Computed values

With B2GP-PLYP-D3(BJ)//ωB97X-D3(BJ), we obtain for the gas-phase dissociative electron attachment e⁻ + ZnCl2(OMe2) → ZnCl(OMe2) + Cl⁻ (remark: not checked against measurements) a thermodynamic threshold (T = 0 K) of 1.09 eV.
Calculations on B_Ga–Vac_N in wurtzite GaN (charge +1, atom: Ga with 3 N at 1.95 to 1.96 Å, 1.8 Å from the defect) with DFT-r2SCAN (remark: the vacancy's electrons may be shared out unevenly) yield a ground-state Bader charge of Ga of 1.21 e and a Δq_Bader(Ga) relative to the pristine bulk of -0.40 e.